With r2SCAN, we obtain for hole self-trapping in tetragonal PbTeO3 a self-trapping energy of 0.41 eV, a height of the level above the top of the valence band of 1.41 eV, a lattice distortion energy of 1.00 eV and a migration barrier of 0.13 eV.
Calculations on hole self-trapping in Be2Ge2As3P in C2 with r2SCAN (remark: no self-trapped carrier was found) yield a self-trapping energy of 0.00 eV.
With r²SCAN+rVV10, we obtain for hole self-trapping in InKBr3 in P-3 a self-trapping energy of 0.47 eV, a height of the level above the top of the valence band of 1.26 eV, a lattice distortion energy of 0.79 eV and a migration barrier of 0.21 eV.
Calculations on an excess electron self-trapped as a small polaron in ScBiSr2O6 in P2_1/c with r2SCAN yield a self-trapping energy of 0.53 eV, a level depth from the CBM (E_CBM − E) of 1.55 eV, a lattice distortion energy of 1.02 eV and a migration barrier of 0.34 eV.